First-principles data

## YIrGa2 (space group Cmcm, No. 63)
r2SCAN meta-GGA results
ρ: 9.56 g/cm³
E_compound − E_competing phases: 5 meV/atom
atomisation energy per atom: 5.06 eV/atom
DOS at the Fermi level: 0.60 per eV per atom

## RbCoCl3 (rubidium cobalt trichloride) (space group Pm-3m, No. 221)
r²SCAN+rVV10 results
ρ: 3.62 g/cm³
E_compound − E_competing phases: 9 meV/atom
atomisation energy per atom: 3.54 eV/atom

## Sc2O3 (space group R-3c)
r2SCAN meta-GGA results
ρ: 3.92 g/cm³
atomisation energy per atom: 7.14 eV/atom
observed: Sc2O3 (Ia-3): cohesive energy = 7.07 eV per atom (heats of formation); Sc2O3 (cubic, Ia-3): density = 3.905 g/cm³

## NbCoSn (space group F-43m, No. 216)
DFT (PBE) results
ρ: 8.46 g/cm³
atomisation energy per atom: 5.38 eV/atom
observed: density = 8.54 g/cm³ (MgAgAs type, X-ray density)

## Pa3NiAs6 (space group P4/nmm, No. 129)
r2SCAN meta-GGA results
ρ: 9.82 g/cm³
E_compound − E_competing phases: 22 meV/atom
atomisation energy per atom: 5.09 eV/atom
DOS at the Fermi level: 0.48 per eV per atom

## WSeBr (space group F-43m, No. 216)
r²SCAN+D4 results
ρ: 8.62 g/cm³
E_compound − E_competing phases: 66 meV/atom

## BaCd2Sb2 (space group P-3m1, No. 164)
DFT (PBE) results
ρ: 6.04 g/cm³
E_compound − E_competing phases: -52 meV/atom
atomisation energy per atom: 2.32 eV/atom
DOS at the Fermi level: 0.033 per eV per atom

## K3CrI3Cl2 (space group C2/c, No. 15)
r²SCAN+U+rVV10 results
ρ: 3.38 g/cm³
E_compound − E_competing phases: 116 meV/atom

## V5Al2C3 (space group R-3m)
r2SCAN meta-GGA results
ρ: 5.09 g/cm³
E_compound − E_competing phases: 3 meV/atom
atomisation energy per atom: 5.94 eV/atom
DOS at the Fermi level: 0.50 per eV per atom

## LiZr3Sb5 (space group P63/mcm, No. 193)
r2SCAN meta-GGA results
ρ: 7.21 g/cm³
atomisation energy per atom: 4.02 eV/atom
DOS at the Fermi level: 0.21 per eV per atom

## LiCuVF7 (space group P-1, No. 2)
r²SCAN+U results
ρ: 3.76 g/cm³
E_compound − E_competing phases: 26 meV/atom

## SnO (space group P213)
DFT (PBE) results
ρ: 5.88 g/cm³
E_compound − E_competing phases: 85 meV/atom
atomisation energy per atom: 4.32 eV/atom
observed: SnO (P4/nmm): cohesive energy = 4.3 eV per atom (heat of atomization of crystalline solid); SnO (tetragonal, P4/nmm): density = 6.446 g/cm³